{"compound": "NaSrGeNbO6", "space_group": "R3", "method": "HSE", "calculated minimum direct band gap [eV]": 4.66}
{"compound": "Tl2WSe4", "space_group": "C2", "method": "r²SCAN", "ρ [g/cm³]": 7.50, "atomisation energy per atom [eV atom⁻¹]": 3.62}
{"compound": "ZrIBr", "space_group": "P31m", "system": "gap: HSE06, wavelength: 589, thickness: 500", "method": "an independent-particle absorption spectrum (r2SCAN, shifted to HSE06's gap)", "calculated absorption onset relative to the band gap [eV]": 0.14, "589 nm refractive index": 3.35, "birefringence value (Δn) at λ = 589 nm": 1.740}
{"compound": "Hg3AsS4Cl", "space_group": "P63mc", "method": "r2SCAN+rVV10", "calculated minimum direct band gap [eV]": 2.11}
{"compound": "Ba2Cu2Se3", "space_group": "Pbam", "method": "HSE", "calculated bandgap [eV]": 1.73}
{"compound": "LiZn2ScS4", "space_group": "P3m1", "method": "HSE", "calculated bandgap [eV]": 2.51}
{"compound": "InMoF6", "space_group": "R-3", "method": "the RPA on formation and cohesion (on r2SCAN's orbitals)", "RPA atomization energy per atom [eV atom⁻¹]": 4.15}
{"compound": "Nb6Si", "space_group": "C2/m", "method": "r²SCAN", "E_f [eV atom⁻¹]": -0.23}
{"compound": "Li4MgMnN4", "space_group": "Pmmn", "method": "r2SCANh", "calculated bandgap [eV]": 0.86}
{"compound": "CoAgGe", "space_group": "P21/c", "method": "r²SCAN", "E_f [eV atom⁻¹]": 0.01}
{"compound": "Hf2Mo", "space_group": "C2/m", "method": "r²SCAN", "E_f [eV atom⁻¹]": -0.05}
{"compound": "ordered Cs0.5Li0.5Cl", "space_group": "P3121", "method": "PBE0", "electrochemical window width versus lithium [V]": 3.90}
{"compound": "AgMg2F6", "space_group": "C2/m", "method": "HSE", "calculated bandgap [eV]": 2.73}
{"compound": "ZrO2", "space_group": "C2/c", "system": "(100) surface", "method": "r²SCAN", "surface energy γ [J/m^2]": 0.70, "experiment": "ZrO2 (monoclinic, P21/c): mean surface energy = 3.4 J/m² (surface enthalpy, anhydrous surface, averaged over facets, calorimetry on nanoparticles)"}
{"compound": "Cr5PdGa6", "space_group": "Immm", "method": "r²SCAN", "shear modulus [GPa]": 36, "Young's modulus [GPa]": 96}
{"compound": "Be4BP", "space_group": "Pnma", "system": "(101) surface", "method": "r²SCAN", "surface energy γ [J/m^2]": 1.22}
{"compound": "ThVC2", "space_group": "P63/mmc", "method": "r²SCAN", "E_f [eV atom⁻¹]": -0.18}
{"compound": "TiV3N4", "space_group": "Cmmm", "method": "r²SCAN", "K_0 [GPa]": 278}
{"compound": "Lu3TlC", "space_group": "Pm-3m", "method": "r²SCAN", "E_f [eV atom⁻¹]": -0.65}
{"compound": "Cu2Sn2O5", "space_group": "P1", "method": "r2SCAN+rVV10", "mean atomic volume [A^3/atom]": 11.5}
{"compound": "Sr2Fe2O5", "space_group": "Ima2", "method": "r2SCAN+U", "largest atom-resolved magnetic moment [μ_B]": 3.89, "spontaneous magnetization [T]": 0.00, "E(lowest non-FM order) − E(FM) [meV per magnetic atom]": -238.4, "experiment": "Sr2Fe2O5 (Pnma): ordered moment = 4.5 μB (for Fe, 77 K)"}
{"compound": "ZnMo2O7", "space_group": "R-3", "method": "AFQMC on cohesion (against r2SCAN)", "ΔE_coh (AFQMC − DFT) [eV atom⁻¹]": -0.05}
{"compound": "BiTiO3", "space_group": "P4mm", "method": "r2SCAN+U+rVV10", "total magnetic moment per atom [μB/atom]": 0.19}
{"compound": "alpha-Li3AlF6", "method": "G0W0@r2SCAN", "calculated E_g^dir (G0W0+SOC) [eV]": 14.06, "calculated direct QP gap minus fundamental QP gap (G_0W_0, SOC included) [eV]": 0.00}